{"formula": "the reaction Ni(CH2CHCH2)(Cp)* → Ni(CH2CHCH)(Cp)* + H* on Al-terminated Ni2Al3(10-11)", "xc": "optB88-vdW//rev-vdW-DF2", "remark": "the same calculation in rev-vdW-DF2 missed its lab check; the barrier may be too low, as DFT didn't follow the whole path", "Ea from the adsorbed reactant [eV]": 0.56, "apparent activation energy relative to the gas-phase reactant [eV]": -0.70}
{"formula": "Ru(NH2)2Cl2 + NH3 → Ru(NH2)3Cl + HCl (gas-phase protonolysis)", "xc": "collision-limit rate theory on PW6B95-D3(BJ)//ωB97X-D3(BJ)", "remark": "the same calculation in ωB97M-V missed its lab check on rates; no saddle was found, and the real rate may be far lower; the pair may be trapped as a complex", "log10 of an upper limit on the rate constant (cm³ molecule⁻¹ s⁻¹) at 100 °C in the high-pressure limit": -16.9, "log10 of an upper limit on the rate constant (cm³ molecule⁻¹ s⁻¹) at 200 °C in the high-pressure limit": -15.4, "log10 of an upper limit on the rate constant (cm³ molecule⁻¹ s⁻¹) at 300 °C in the high-pressure limit": -14.3, "log10 of an upper limit on the rate constant (cm³ molecule⁻¹ s⁻¹) at 400 °C in the high-pressure limit": -13.6}